DFT results

With DFT (r2SCAN), we obtain for a Ga vacancy near the SiO2/GaN(1-100) interface (distance from interface 1 into GaN = 6.3 Å, 4 bonds to N) (remark: one site in one model; one charge is only metastable; the defect moves or rebonds away from this site; a broken-symmetry spin state; the same calculation in HSE06 missed its lab check) a Fermi level position above the GaN VBM where the stable charge state changes between +2 and +1 of -0.04 eV.

Calculations on a Ga vacancy with added 3 H near the interface of Al2SiO5 on GaN(0001) (3.5 Å into the GaN from interface 1, the Ga face, (0001), of GaN against Al2SiO5) with DFT (r2SCAN) (remark: one site in one model; includes a wider rearrangement of the stack; an unsure charge correction; its depth differs with its charge; the same calculation in HSE06 missed its lab check) yield a Fermi level position above the GaN VBM where the stable charge state changes between +6 and +5 of 0.30 eV and a Fermi level position above the GaN VBM where the stable charge state changes between +5 and 0 of 0.34 eV.

Calculations on a Ga vacancy near the interface of HfO2 on GaN(0001) (6.1 Å into the GaN from interface 1, the Ga face, (0001), of GaN against HfO2, at a site bonded to 4 N) with TASK (remark: one site in one model; a metastable level in HSE06; a broken-symmetry spin state; the same calculation in HSE06 missed its lab check) yield a Fermi level position above the GaN VBM where the stable charge state changes between +1 and 0 of 0.07 eV.

With HISS, we obtain for N on O's site near the interface of Al2O3 on GaN(0001) (1.1 Å into the amorphous Al2O3 from interface 1, the Ga face, (0001), of GaN against Al2O3, at a site bonded to 2 Al + 1 Ga) (remark: one site in one model; a metastable level in HSE06; includes a wider rearrangement of the stack; its depth differs with its charge; the same calculation in HSE06 missed its lab check) a Fermi level position above the GaN VBM where the stable charge state changes between +2 and +1 of 1.42 eV.

With hybrid DFT (HSE06), we obtain for an N vacancy with added H near the interface of Si3N4 on the polar faces of GaN (1.4 Å into the GaN from interface 1, the Ga face, (0001), of GaN against Si3N4) (remark: one site in one model; the glass itself may hold the carrier; the passivant doesn't stay bonded at the defect; its depth differs with its charge; this method missed its lab check) a Fermi level position above the GaN VBM where the stable charge state changes between +4 and +2 of 0.11 eV.